Task: estimate the HISS result for a Ge vacancy near the interface of SiO2 on Si0.5Ge0.5(001) strained to Si (2.0 Å into the Si0.5Ge0.5 from interface 2, at a site bonded to 1 Ge + 3 Si) (remark: one site in one model; one charge is only metastable; a nearby site is lower; a lower state of another sort isn't counted; the defect moves or rebonds away from this site; includes a wider rearrangement of the stack; not converged with the cell's size; the same calculation in HSE06 missed its lab check).
Answer: transition level above valence band of Si0.5Ge0.5 (-1/-2) 1.19 eV